First-principles data

* MnPd₉Au₂ [#123], Cu replacing Au, 1 in 4: PBEsol substitutional energy 0.07 eV
* Ga₈Se₅S₃ [#156], Ge replacing Ga (site 2 of 8), 1 in 24: r²SCAN+D3(BJ) substitutional energy 2.08 eV
* chalcopyrite-type zinc germanium diphosphide, Be replacing Ge, 1 in 10: PBEsol substitutional energy 0.96 eV
* ZrTiTe₄ [#10], Bi replacing Zr, 1 in 4: rVV10 substitutional energy 2.54 eV